First-principles data

1. isolated slab with 6 metal-atom layers built from bulk P21/c HfO₂ in the (1̄11) orientation, unpassivated, 44 Å² cell containing 2 Dy_Hf and 1 oxygen vacancy, dopants in the second cation layer from the surface: PBEsol on r²SCAN+rVV10 geometries (remark: the same calculation in r2SCAN+rVV10 missed its lab check) segregation energy from the film's middle (negative if favorable) -0.316 eV per Dy